Relaxed structures from a DFT study of interstitial H in amorphous In-W-Zn oxide (In:W:Zn = 3:1:2)

They can include metastable forms and reference structures, such as a clean host or a free molecule. Learned potentials proposed many of the starting structures, and made any amorphous part.

A periodic cell (HIn30O95W10Zn20, charge +1), relaxed in r2SCAN:
156
Lattice="12.6361 0 0 0 12.6361 0 0 0 12.6361" pbc="T T T"
O 4.153 11.314 0.02
O 3.023 7.002 0.059
Zn 11.719 0.793 0.299
O 9.659 5.42 0.307
W 12.33 10.258 0.333
O 1.131 9.182 0.389
In 4.893 6.179 0.51
O 10.925 11.63 0.488
In 2.54 12.627 0.473
O 10.015 1.653 0.713
O 4.383 4.156 0.819
Zn 11.673 5.733 0.844
O 3.921 1.487 1.019
O 11.243 8.845 1.036
O 0.789 1.402 1.053
O 6.235 9.017 1.072
In 8.794 12.19 1.061
In 9.167 8.897 1.23
O 1.121 5.431 1.286
O 6.889 5.88 1.296
In 0.884 3.405 1.596
O 6.484 12.087 1.648
O 3.412 9.361 1.94
O 6.235 2.43 1.991
W 4.402 2.867 2.045
Zn 2.425 6.915 2.039
In 5.117 10.554 2.041
O 0.046 10.815 2.193
Zn 6.98 4.223 2.396
O 9.114 10.604 2.499
O 2.346 12.064 2.461
O 4.424 6.787 2.557
Zn 0.574 0.315 2.676
O 11.792 3.36 2.702
O 11.188 6.19 2.655
In 6.534 7.771 2.742
In 10.008 2.246 2.813
O 2.708 3.263 2.807
O 8.625 7.713 2.779
Zn 12.043 7.868 2.821
O 8.665 0.688 2.859
O 8.73 4.017 3.066
In 1.819 9.981 3.128
Zn 9.235 5.97 3.176
In 6.664 0.78 3.348
O 1.33 7.887 3.309
O 11.417 0.417 3.445
O 5.207 4.2 3.512
In 10.893 11.077 3.483
O 6.353 9.723 3.758
O 4.591 1.539 3.87
O 4.542 11.389 3.962
O 11.62 9.232 4.114
Zn 8.135 10.458 4.246
O 1.256 1.405 4.276
In 11.517 4.713 4.308
In 2.981 0.123 4.353
O 0.894 5.009 4.521
In 4.706 6.06 4.541
O 6.57 6.953 4.647
In 1.941 3.3 4.842
O 1.649 11.082 4.883
O 6.988 11.991 4.947
O 10.483 2.703 5.004
O 9.711 5.449 5.041
O 7.307 2.22 5.145
Zn 1.251 6.843 5.071
In 12.003 1.327 5.291
In 5.375 3.015 5.325
Zn 8.721 3.673 5.253
O 9.789 10.354 5.262
W 5.435 10.495 5.386
O 4.245 9.173 5.534
O 3.081 6.601 5.835
O 12.106 7.474 5.755
W 10.894 8.839 5.889
O 3.47 3.27 6.141
O 5.507 4.948 6.215
Zn 7.391 7.725 6.182
O 6.888 9.663 6.281
O 9.409 7.91 6.414
O 0.557 2.659 6.535
O 2.581 0.367 6.598
In 7.451 0.582 6.566
H 9.759 1.704 6.644
O 4.807 11.703 6.611
O 11.849 12.42 6.578
In 0.893 11.2 6.802
O 11.769 4.928 6.857
Zn 9.936 5.768 6.931
O 5.501 1.534 7.121
O 11.645 9.74 7.228
O 8.605 4.226 7.293
In 3.431 8.321 7.271
O 9.312 1.227 7.371
In 3.724 4.99 7.459
Zn 6.909 5.054 7.573
W 3.973 0.711 7.667
O 1.936 9.649 7.721
W 0.117 3.842 7.837
O 1.69 4.697 7.949
O 7.043 6.993 8.042
O 7.18 11.932 8.15
Zn 6.972 9.986 8.249
Zn 10.912 12.295 8.211
O 5.119 9.178 8.455
O 3.269 2.201 8.601
O 11.315 2.749 8.57
Zn 9.218 2.946 8.636
O 3.639 6.765 8.597
O 10.325 6.519 8.668
O 5.447 4.7 8.872
O 0.331 11.666 8.93
O 3.995 12.315 9.091
Zn 8.597 7.285 9.225
O 0.24 7.71 9.298
In 0.858 9.71 9.548
O 0.922 2.781 9.581
In 5.416 7.089 9.572
O 9.759 11.862 9.646
O 12.14 4.886 9.676
O 8.056 9.139 9.716
O 7.739 2.237 9.88
In 7.771 0.006 9.959
W 11.609 6.743 10.042
In 4.446 10.428 9.979
W 2.833 2.643 10.402
In 6.233 3.795 10.501
O 8.346 5.689 10.462
Zn 0.661 12.594 10.525
W 11.872 3.051 10.6
O 2.571 9.902 10.649
In 9.858 10.012 10.584
O 10.079 3.353 10.668
O 10.411 7.897 10.752
O 6.245 11.25 10.794
O 4.568 2.533 10.861
O 11.889 1.258 10.979
O 5.009 8.611 11.146
O 11.918 9.997 11.107
O 2.239 1.165 11.22
O 2.474 4.211 11.166
O 5.948 5.932 11.35
O 12.357 6.408 11.741
In 6.889 9.346 11.702
In 8.706 2.363 11.938
O 7.742 0.496 12.039
Zn 1.615 5.766 12.048
O 12.391 3.676 12.185
W 8.084 5.805 12.238
O 7.394 3.904 12.27
O 8.127 7.633 12.345
O 8.689 10.31 12.339
O 0.835 11.719 12.271
Zn 5.871 12.351 12.444
In 3.228 9.132 12.483

A periodic cell (HIn30O95W10Zn20, charge +1), relaxed in HSE06:
156
Lattice="12.6361 0 0 0 12.6361 0 0 0 12.6361" pbc="T T T"
O 4.15 11.329 0.029
O 3.03 7.005 0.066
Zn 11.711 0.813 0.289
O 9.612 5.403 0.29
W 12.328 10.265 0.33
O 1.128 9.208 0.379
In 4.881 6.149 0.514
O 10.937 11.641 0.5
In 2.535 12.622 0.485
O 10 1.665 0.709
Zn 11.652 5.652 0.817
O 4.36 4.148 0.862
O 11.235 8.874 1.018
O 0.782 1.407 1.063
O 3.88 1.504 1.052
O 6.242 9.042 1.083
In 8.801 12.198 1.062
In 9.166 8.903 1.235
O 1.13 5.402 1.282
O 6.872 5.86 1.279
In 0.898 3.392 1.607
O 6.477 12.099 1.659
O 3.416 9.386 1.935
O 6.207 2.428 2.004
Zn 2.429 6.897 2.041
In 5.121 10.566 2.049
W 4.381 2.861 2.077
O 0.051 10.805 2.191
Zn 6.97 4.214 2.399
O 9.118 10.615 2.49
O 2.336 12.068 2.469
O 11.191 6.177 2.619
O 4.436 6.786 2.555
Zn 0.568 0.324 2.688
O 11.778 3.364 2.661
O 8.603 7.701 2.746
In 6.523 7.786 2.738
O 8.656 0.705 2.84
In 10.004 2.246 2.809
O 2.695 3.262 2.839
Zn 12.057 7.849 2.794
O 8.72 4.012 3.08
In 1.82 9.983 3.118
Zn 9.246 5.973 3.174
In 6.666 0.793 3.349
O 1.337 7.888 3.296
O 11.416 0.397 3.47
O 5.193 4.198 3.524
In 10.902 11.062 3.459
O 6.353 9.735 3.762
O 4.576 1.543 3.875
O 4.54 11.388 3.971
O 11.577 9.202 4.077
Zn 8.14 10.488 4.24
O 1.251 1.4 4.303
In 11.524 4.7 4.262
In 2.975 0.113 4.351
O 0.881 4.991 4.536
In 4.717 6.061 4.539
O 6.56 6.972 4.638
In 1.93 3.29 4.868
O 1.654 11.06 4.88
O 6.986 12.006 4.944
O 10.497 2.692 4.978
O 9.76 5.444 5.028
O 7.279 2.218 5.149
Zn 1.259 6.834 5.065
Zn 8.734 3.671 5.247
O 9.806 10.358 5.241
In 11.998 1.315 5.307
In 5.361 3.018 5.328
W 5.446 10.504 5.385
O 4.268 9.19 5.561
O 12.117 7.503 5.743
O 3.099 6.615 5.827
W 10.895 8.841 5.863
O 3.469 3.305 6.138
O 5.511 4.949 6.207
Zn 7.386 7.744 6.178
O 6.896 9.684 6.279
O 9.424 7.915 6.395
O 0.538 2.671 6.546
O 2.614 0.348 6.587
In 7.428 0.585 6.57
H 9.727 1.704 6.599
O 4.834 11.7 6.608
O 11.89 12.428 6.605
In 0.893 11.164 6.791
O 11.811 4.956 6.906
Zn 9.966 5.762 6.926
O 5.482 1.528 7.132
O 11.645 9.754 7.184
O 9.282 1.25 7.334
O 8.609 4.243 7.275
In 3.447 8.336 7.28
In 3.736 5.013 7.445
Zn 6.91 5.073 7.567
W 3.974 0.694 7.677
O 1.931 9.632 7.727
W 0.138 3.85 7.855
O 1.716 4.677 7.968
O 7.04 7.008 8.045
O 7.186 11.949 8.16
Zn 10.964 12.223 8.236
Zn 6.972 9.998 8.257
O 5.12 9.184 8.474
O 3.242 2.151 8.604
O 11.324 2.777 8.584
Zn 9.212 2.933 8.604
O 3.666 6.775 8.582
O 10.335 6.518 8.684
O 5.457 4.707 8.869
O 0.343 11.636 8.943
O 4.003 12.28 9.076
Zn 8.599 7.293 9.222
O 0.233 7.725 9.322
O 0.92 2.789 9.587
In 5.422 7.091 9.58
In 0.888 9.707 9.568
O 9.759 11.832 9.64
O 12.149 4.89 9.689
O 8.064 9.144 9.73
O 7.744 2.223 9.876
In 7.789 -0.001 9.961
W 11.61 6.752 10.049
In 4.463 10.421 10
W 2.815 2.642 10.4
In 6.234 3.78 10.476
O 8.318 5.704 10.464
Zn 0.651 12.599 10.53
W 11.854 3.07 10.598
In 9.855 10.006 10.604
O 10.073 3.343 10.673
O 2.595 9.88 10.658
O 4.551 2.557 10.823
O 10.427 7.903 10.755
O 6.256 11.242 10.804
O 11.895 1.282 10.967
O 11.917 10.011 11.117
O 2.25 1.177 11.232
O 2.459 4.19 11.179
O 5.025 8.611 11.155
O 5.933 5.934 11.356
O 12.348 6.403 11.735
In 6.896 9.342 11.713
In 8.694 2.365 11.935
O 7.766 0.485 12.033
Zn 1.614 5.768 12.053
O 12.349 3.688 12.183
O 7.377 3.895 12.234
W 8.049 5.807 12.229
O 8.693 10.302 12.347
O 0.835 11.729 12.276
O 8.117 7.626 12.355
Zn 5.883 12.34 12.449
In 3.237 9.128 12.495

A periodic cell (In30O95W10Zn20), relaxed in r2SCAN:
155
Lattice="12.6361 0 0 0 12.6361 0 0 0 12.6361" pbc="T T T"
O 2.946 6.977 0.037
O 4.13 11.329 0.038
Zn 11.721 0.774 0.275
W 12.307 10.28 0.323
O 9.54 5.421 0.42
O 1.111 9.205 0.406
In 4.799 6.126 0.476
O 10.901 11.627 0.48
In 2.499 12.622 0.493
O 9.99 1.596 0.668
O 4.273 4.13 0.856
Zn 11.547 5.467 1.035
O 0.741 1.362 1.133
O 3.888 1.459 1.056
O 11.217 8.882 1.054
O 6.182 9.06 1.063
In 8.772 12.211 1.052
In 9.141 8.908 1.236
O 1.143 5.406 1.348
O 6.787 5.875 1.289
In 0.922 3.366 1.612
O 6.471 12.107 1.645
O 6.192 2.434 1.998
Zn 2.371 6.879 2.039
O 3.393 9.37 1.953
In 5.075 10.598 2.037
W 4.361 2.838 2.083
O 0.021 10.838 2.208
O 11.605 3.689 2.272
Zn 6.925 4.233 2.409
O 4.372 6.772 2.542
O 9.098 10.627 2.505
O 2.326 12.063 2.49
Zn 0.522 0.275 2.747
In 9.985 2.326 2.702
O 11.1 6.325 2.724
In 6.436 7.782 2.71
O 8.648 0.754 2.822
O 8.528 7.761 2.782
Zn 12.03 7.956 2.786
O 2.67 3.193 2.885
O 8.678 4.065 3.058
In 1.798 9.984 3.149
Zn 9.138 6.037 3.244
O 1.305 7.888 3.313
In 6.664 0.785 3.357
O 11.344 0.441 3.474
O 5.17 4.19 3.522
In 10.865 11.087 3.521
O 6.311 9.723 3.744
O 4.578 1.524 3.884
O 4.514 11.397 3.979
In 11.473 4.79 4.219
O 11.655 9.276 4.169
Zn 8.104 10.409 4.236
O 1.146 1.376 4.344
In 2.941 0.134 4.379
O 0.849 4.958 4.503
In 4.671 6.04 4.531
O 6.529 6.952 4.623
O 10.596 2.852 4.761
In 1.858 3.243 4.931
O 1.658 11.07 4.92
O 6.981 11.972 4.941
O 7.31 2.215 5.11
O 9.671 5.47 5.057
Zn 1.222 6.812 5.051
Zn 8.755 3.639 5.229
In 5.377 2.995 5.33
O 9.744 10.306 5.278
In 11.816 1.316 5.387
W 5.415 10.483 5.381
O 4.232 9.153 5.525
O 12.073 7.431 5.747
O 3.05 6.574 5.814
W 10.88 8.811 5.911
O 3.461 3.258 6.134
O 5.502 4.936 6.203
Zn 7.372 7.697 6.167
O 6.869 9.635 6.271
O 9.391 7.878 6.446
In 7.544 0.559 6.539
O 2.606 0.386 6.605
O 0.46 2.596 6.608
O 4.793 11.669 6.625
O 11.809 12.326 6.571
In 0.898 11.191 6.843
O 11.714 4.891 6.893
Zn 9.917 5.765 6.956
O 5.535 1.501 7.09
O 8.602 4.199 7.241
O 9.366 1.119 7.289
In 3.418 8.275 7.25
O 11.61 9.675 7.273
In 3.741 4.947 7.463
Zn 6.917 5.026 7.555
W 4.013 0.693 7.669
O 1.87 9.526 7.687
O 1.669 4.718 7.829
W 0.109 3.858 7.874
O 7.041 6.962 8.038
Zn 10.568 12.363 8.007
O 7.129 11.908 8.14
Zn 6.953 9.966 8.242
Zn 9.252 2.751 8.362
O 5.098 9.146 8.452
O 3.354 2.205 8.595
O 3.654 6.722 8.577
O 11.274 2.778 8.699
O 10.329 6.463 8.741
O 5.468 4.65 8.848
O 0.542 11.632 8.93
O 4.013 12.304 9.102
Zn 8.588 7.256 9.238
O 1.009 2.755 9.52
O 0.248 7.661 9.507
In 5.413 7.077 9.569
In 0.871 9.672 9.559
O 9.722 11.82 9.627
O 12.235 4.874 9.678
O 8.031 9.109 9.715
O 7.872 2.257 9.848
In 7.761 0 9.929
In 4.436 10.406 9.977
W 11.567 6.693 10.16
W 2.854 2.649 10.386
In 6.249 3.762 10.481
O 8.331 5.688 10.501
Zn 0.687 12.628 10.484
W 11.923 3.054 10.632
In 9.837 9.998 10.579
O 2.578 9.87 10.667
O 10.387 7.906 10.801
O 6.225 11.234 10.796
O 4.601 2.485 10.855
O 11.884 1.249 10.961
O 2.603 4.29 11.03
O 10.258 3.515 11.06
O 4.997 8.583 11.146
O 11.904 10 11.108
O 2.235 1.21 11.271
O 5.908 5.899 11.342
In 6.867 9.346 11.704
In 8.708 2.362 11.891
O 12.172 6.225 11.863
O 7.701 0.506 12.008
O 0.193 3.579 12.087
Zn 1.528 5.643 12.081
O 7.361 3.875 12.266
W 8.011 5.803 12.271
O 8.67 10.314 12.339
O 0.805 11.742 12.26
O 8.076 7.634 12.37
Zn 5.847 12.362 12.431
In 3.213 9.102 12.501

A periodic cell (HIn30O95W10Zn20, charge -1), relaxed in r2SCAN:
156
Lattice="12.6361 0 0 0 12.6361 0 0 0 12.6361" pbc="T T T"
O 2.993 7.016 0.06
O 4.138 11.341 0.083
Zn 11.809 0.788 0.234
W 12.343 10.378 0.328
O 9.596 5.446 0.419
In 2.542 0.068 0.492
In 4.839 6.135 0.474
O 1.102 9.195 0.535
O 10.055 1.595 0.643
O 10.935 11.647 0.567
O 4.313 4.13 0.88
Zn 11.568 5.445 1.039
O 11.257 8.885 1.02
O 4.061 1.415 1.078
O 6.195 9.051 1.09
In 8.805 12.243 1.066
O 0.786 1.397 1.165
O 6.829 5.875 1.29
In 9.218 8.988 1.287
O 1.177 5.444 1.369
In 0.971 3.4 1.652
O 6.505 12.082 1.706
O 6.261 2.456 2.04
Zn 2.432 6.926 2.048
O 3.447 9.331 1.988
W 4.43 2.834 2.102
In 5.108 10.586 2.071
O 11.648 3.713 2.283
Zn 6.983 4.248 2.415
O 12.623 10.833 2.358
O 2.37 12.071 2.481
O 4.417 6.76 2.555
Zn 12.098 7.953 2.583
O 9.178 10.692 2.583
Zn 0.542 0.265 2.742
In 10.058 2.33 2.686
O 11.141 6.316 2.736
In 6.493 7.785 2.72
O 8.66 0.815 2.811
O 8.575 7.775 2.779
O 2.726 3.14 2.893
O 8.733 4.082 3.065
In 1.82 9.99 3.085
Zn 9.188 6.055 3.253
O 1.301 7.887 3.318
O 11.348 0.563 3.389
In 6.699 0.773 3.385
O 5.213 4.186 3.543
In 10.921 11.186 3.706
O 6.378 9.712 3.781
O 4.627 1.514 3.913
O 11.355 9.097 4.024
O 4.576 11.383 4.007
In 11.51 4.831 4.26
Zn 8.161 10.429 4.27
In 2.986 0.087 4.387
O 1.188 1.313 4.37
O 0.911 4.869 4.478
In 4.734 6.041 4.54
O 6.593 6.936 4.624
O 10.634 2.897 4.781
O 1.828 10.947 4.923
In 1.909 3.163 4.956
Zn 1.339 6.719 4.96
O 7.022 11.979 4.98
O 7.342 2.214 5.149
O 9.67 5.476 5.097
Zn 8.78 3.636 5.198
In 11.806 1.33 5.384
In 5.411 2.987 5.351
O 9.752 10.42 5.425
W 5.472 10.476 5.417
O 12.093 7.169 5.606
O 4.31 9.123 5.569
O 3.108 6.574 5.82
W 10.979 8.584 5.764
O 11.809 12.042 5.987
O 3.506 3.252 6.167
O 5.561 4.93 6.211
Zn 7.418 7.702 6.168
O 6.931 9.637 6.318
O 9.431 7.876 6.401
O 2.659 0.353 6.609
In 7.549 0.575 6.58
O 0.497 2.515 6.644
In 0.898 11.126 6.75
O 4.867 11.648 6.662
O 11.716 4.794 6.9
Zn 9.925 5.64 7.019
O 11.893 9.504 6.955
O 9.538 0.877 7.12
O 5.563 1.494 7.139
Zn 10.187 11.552 7.067
O 8.643 4.066 7.266
In 3.44 8.326 7.295
In 3.789 4.979 7.456
Zn 6.993 5.008 7.557
W 4.015 0.72 7.719
O 1.699 4.717 7.753
O 2 9.676 7.811
W 0.165 3.817 7.887
O 7.11 6.953 8.027
O 7.295 11.916 8.214
Zn 9.38 2.539 8.277
Zn 6.985 9.988 8.273
H 10.056 10.549 8.418
O 5.143 9.152 8.495
O 3.341 2.178 8.633
O 3.691 6.744 8.582
O 11.347 2.678 8.714
O 10.376 6.522 8.697
O 0.269 11.672 8.74
O 5.526 4.708 8.847
O 4.063 12.297 9.123
Zn 8.636 7.306 9.243
O 0.265 7.79 9.51
O 1.074 2.873 9.554
O 12.227 4.896 9.639
In 5.463 7.106 9.577
In 0.875 9.878 9.617
Zn 11.517 12.562 9.619
O 7.951 2.251 9.808
O 7.997 9.122 9.774
In 4.461 10.413 10.024
In 7.728 0.051 10.055
W 11.606 6.775 10.137
O 9.771 12.228 10.314
In 6.356 3.8 10.448
W 2.902 2.765 10.452
O 8.386 5.746 10.503
In 9.809 10.112 10.486
W 11.983 3.119 10.663
O 2.585 9.925 10.713
O 4.679 2.597 10.803
O 10.42 7.972 10.761
O 6.23 11.274 10.864
O 11.958 1.31 10.958
O 10.305 3.571 11.047
O 2.655 4.422 11.071
O 11.902 10.123 11.11
O 5.013 8.607 11.179
O 5.966 5.937 11.349
O 2.339 1.496 11.502
O 12.219 6.269 11.825
In 6.891 9.375 11.756
In 8.784 2.367 11.869
O 7.597 0.632 12.12
O 0.207 3.623 12.142
Zn 1.552 5.727 12.107
O 7.443 3.901 12.236
W 8.066 5.843 12.276
O 8.127 7.663 12.409
O 8.694 10.351 12.371
In 3.191 9.147 12.539
O 0.858 11.715 12.451
Zn 5.814 12.443 12.524

A periodic cell (HIn30O95W10Zn20, charge -1), relaxed in HSE06:
156
Lattice="12.6361 0 0 0 12.6361 0 0 0 12.6361" pbc="T T T"
O 3.013 7.012 0.07
O 4.135 11.353 0.094
Zn 11.8 0.786 0.223
W 12.351 10.362 0.315
O 9.565 5.423 0.39
In 2.538 0.055 0.503
In 4.845 6.12 0.486
O 1.089 9.18 0.472
O 10.05 1.608 0.642
O 10.944 11.643 0.597
O 4.327 4.128 0.904
Zn 11.55 5.412 1.008
O 11.254 8.894 1.026
In 8.806 12.229 1.042
O 3.997 1.449 1.114
O 6.175 9.058 1.094
O 0.78 1.396 1.163
O 6.825 5.855 1.277
In 9.221 8.96 1.264
O 1.184 5.42 1.355
In 0.972 3.388 1.629
O 6.483 12.094 1.716
O 6.239 2.45 2.05
O 3.426 9.36 1.98
W 4.414 2.843 2.125
Zn 2.437 6.912 2.052
In 5.101 10.594 2.076
O 11.656 3.679 2.28
O 0.01 10.796 2.34
Zn 6.988 4.234 2.41
O 9.128 10.667 2.544
O 2.363 12.073 2.493
O 4.43 6.767 2.559
Zn 12.102 7.934 2.581
Zn 0.553 0.264 2.741
In 10.058 2.307 2.688
O 11.151 6.289 2.705
O 8.562 7.748 2.737
In 6.494 7.805 2.722
O 8.669 0.792 2.789
O 2.715 3.186 2.895
O 8.736 4.059 3.079
In 1.826 9.996 3.117
Zn 9.205 6.05 3.258
O 1.31 7.893 3.312
O 11.369 0.508 3.425
In 6.71 0.791 3.378
O 5.206 4.189 3.551
In 10.891 11.146 3.562
O 6.374 9.729 3.783
O 4.605 1.526 3.915
O 11.322 9.089 3.99
O 4.551 11.371 4.012
In 11.518 4.794 4.211
Zn 8.161 10.477 4.282
In 2.979 0.092 4.389
O 1.211 1.352 4.359
O 0.895 4.886 4.496
In 4.748 6.045 4.539
O 6.586 6.96 4.619
O 10.656 2.864 4.765
In 1.924 3.199 4.947
O 1.778 10.98 4.932
Zn 1.337 6.732 4.976
O 6.997 11.999 4.972
O 7.312 2.207 5.146
O 9.726 5.464 5.085
Zn 8.799 3.615 5.201
In 5.398 2.992 5.349
In 11.877 1.338 5.365
W 5.468 10.486 5.41
O 9.811 10.508 5.372
O 12.111 7.248 5.623
O 4.322 9.139 5.592
W 10.984 8.634 5.745
O 3.128 6.585 5.812
O 3.507 3.293 6.16
O 5.571 4.931 6.203
Zn 7.412 7.727 6.168
O 11.861 12.196 6.24
O 6.936 9.667 6.305
O 9.44 7.932 6.356
O 2.676 0.354 6.603
In 7.483 0.571 6.596
O 0.526 2.572 6.632
O 4.875 11.654 6.646
In 0.901 11.128 6.796
O 11.782 4.844 6.93
O 11.876 9.568 6.929
Zn 9.968 5.625 7.009
Zn 10.179 11.613 7.068
O 9.423 0.887 7.177
O 5.532 1.499 7.152
O 8.653 4.082 7.251
In 3.456 8.331 7.306
In 3.809 4.998 7.447
Zn 6.999 5.019 7.552
W 4.006 0.702 7.729
O 1.736 4.716 7.815
O 1.988 9.634 7.804
W 0.197 3.834 7.895
O 7.113 6.963 8.025
O 7.233 11.924 8.239
Zn 9.367 2.548 8.281
Zn 6.981 9.992 8.277
H 10.039 10.539 8.412
O 5.144 9.154 8.505
O 3.312 2.131 8.644
O 3.728 6.749 8.57
O 11.362 2.717 8.694
O 10.384 6.525 8.696
O 5.542 4.704 8.846
O 0.342 11.629 8.82
O 4.055 12.257 9.103
Zn 8.641 7.306 9.238
O 0.266 7.78 9.519
O 1.063 2.869 9.564
In 5.477 7.106 9.583
In 0.915 9.837 9.639
O 12.226 4.9 9.653
Zn 11.562 12.498 9.665
O 7.927 2.239 9.828
O 7.998 9.117 9.779
In 7.753 0.042 10.049
In 4.484 10.405 10.036
W 11.608 6.772 10.132
O 9.778 12.191 10.301
In 6.34 3.775 10.437
W 2.878 2.748 10.455
O 8.367 5.749 10.501
In 9.804 10.093 10.475
W 11.956 3.115 10.643
O 2.621 9.893 10.721
O 4.653 2.604 10.779
O 10.43 7.963 10.751
O 11.943 1.315 10.941
O 6.24 11.261 10.877
O 10.278 3.54 11.006
O 2.627 4.382 11.098
O 11.892 10.12 11.121
O 5.035 8.601 11.177
O 5.959 5.935 11.355
O 2.343 1.479 11.501
O 12.213 6.273 11.813
In 6.896 9.365 11.764
In 8.768 2.366 11.878
O 7.627 0.607 12.116
O 0.142 3.617 12.133
Zn 1.556 5.74 12.106
O 7.426 3.892 12.212
W 8.041 5.833 12.262
O 8.111 7.645 12.409
O 8.699 10.324 12.364
In 3.205 9.134 12.547
O 0.852 11.707 12.468
Zn 5.832 12.415 12.519

A periodic cell (HIn30O95W10Zn20, charge +1), relaxed in r2SCAN:
156
Lattice="12.6361 0 0 0 12.6361 0 0 0 12.6361" pbc="T T T"
Zn 11.728 0.863 0.215
O 3.011 6.906 0.165
W 12.398 10.346 0.314
In 2.66 0.089 0.372
O 1.015 9.022 0.425
O 10.952 11.671 0.442
O 9.736 5.471 0.462
O 10.062 1.795 0.677
O 4.607 4.312 0.688
In 5.013 6.616 0.729
Zn 11.72 5.994 0.854
O 3.87 1.688 1.041
O 0.753 1.422 1.053
O 6.107 8.703 1.137
O 11.287 8.826 1.066
In 8.873 12.214 1.089
O 1.035 5.395 1.336
O 6.978 5.915 1.445
In 9.286 8.969 1.376
O 6.484 12.008 1.634
In 0.809 3.37 1.708
O 3.43 9.474 1.732
O 6.243 2.479 1.963
W 4.453 3.061 1.992
In 5.203 10.447 2.038
Zn 2.339 6.743 2.153
O 0.015 10.768 2.303
O 2.434 12.086 2.344
Zn 7.044 4.219 2.429
Zn 0.612 0.192 2.553
O 9.25 10.695 2.625
O 2.771 3.507 2.747
O 11.288 6.293 2.722
O 4.294 6.811 2.739
O 8.613 0.77 2.8
In 10.017 2.276 2.765
Zn 12.09 8.067 2.767
In 6.727 7.74 2.925
O 8.782 7.756 2.928
In 1.915 10.014 3.032
O 8.798 4.031 3.104
O 11.425 0.512 3.226
O 11.899 3.291 3.17
Zn 9.34 5.96 3.192
In 6.623 0.788 3.314
O 1.344 7.957 3.365
O 5.254 4.235 3.542
O 6.442 9.693 3.764
In 10.995 11.2 3.773
O 4.611 1.575 3.851
O 4.569 11.307 3.921
O 1.394 1.477 4.119
In 3.063 0.139 4.248
O 11.406 9.184 4.227
Zn 8.185 10.531 4.292
In 11.709 5.022 4.407
O 1.087 5.157 4.559
In 4.735 6.057 4.659
In 2.027 3.358 4.799
O 6.634 6.862 4.759
O 1.806 11.087 4.79
O 6.958 11.992 4.924
In 12.125 1.418 5.036
O 7.286 2.223 5.118
O 10.244 2.351 5.148
O 9.805 5.397 5.089
Zn 8.685 3.694 5.22
Zn 1.415 6.99 5.155
In 5.389 3.023 5.364
W 5.457 10.473 5.395
O 9.722 10.52 5.508
O 4.275 9.152 5.573
H 9.845 1.711 5.843
O 12.188 7.466 5.925
O 11.889 12.165 5.87
O 3.172 6.653 5.967
W 10.901 8.734 5.988
O 3.497 3.35 6.148
Zn 7.351 7.683 6.319
O 6.863 9.626 6.337
O 5.573 4.914 6.368
O 9.381 7.859 6.383
O 2.61 0.371 6.543
O 0.575 2.6 6.464
In 7.421 0.565 6.559
O 4.825 11.678 6.596
In 0.998 11.295 6.679
O 11.776 4.833 6.831
Zn 9.926 5.578 7.036
Zn 10.258 11.766 6.994
O 9.409 0.896 7.058
O 5.507 1.508 7.117
O 8.587 4.096 7.29
O 11.444 9.762 7.34
In 3.464 8.396 7.388
In 3.783 5.032 7.569
O 1.839 9.611 7.59
W 3.98 0.679 7.663
W 0.186 3.769 7.806
O 1.711 4.686 7.835
Zn 6.917 4.907 7.844
O 7.042 6.921 8.129
O 7.242 11.876 8.146
Zn 9.379 2.55 8.268
Zn 6.911 9.992 8.344
O 3.295 2.15 8.578
O 11.35 2.717 8.6
O 5.098 9.228 8.619
O 10.367 6.538 8.653
O 3.634 6.809 8.698
O 0.437 11.751 8.687
O 5.424 4.758 9.145
O 4.016 12.261 9.061
Zn 8.626 7.257 9.245
O 0.259 7.78 9.308
O 0.991 2.819 9.509
In 0.85 9.855 9.46
O 9.909 11.652 9.51
O 12.215 4.888 9.602
In 5.417 7.187 9.645
Zn 11.655 12.49 9.638
O 8.336 1.936 9.777
O 8.067 9.065 9.789
In 7.972 12.529 9.943
W 11.678 6.745 10.023
In 4.471 10.553 10.231
W 2.803 2.616 10.378
W 11.891 3.137 10.608
O 8.456 5.823 10.599
O 2.553 9.796 10.57
In 9.869 9.901 10.657
O 10.504 7.866 10.804
O 6.454 11.158 10.792
O 11.715 1.301 10.89
O 4.566 2.403 10.861
O 10.241 3.67 10.946
In 5.636 4.144 11.124
O 2.646 4.268 11.069
O 11.953 10.127 11.069
O 2.17 1.294 11.316
O 4.983 8.661 11.28
O 6.006 6.186 11.54
O 12.439 6.345 11.703
In 8.739 2.4 11.796
In 6.936 9.275 11.784
O 7.816 0.503 12.066
O 0.084 3.571 12.12
Zn 1.668 5.619 12.097
O 7.427 3.967 12.254
W 8.174 5.843 12.35
O 4.234 11.541 12.299
In 3.018 8.975 12.391
O 8.709 10.297 12.438
Zn 5.999 12.386 12.384
O 8.231 7.673 12.514
O 0.977 11.592 12.507
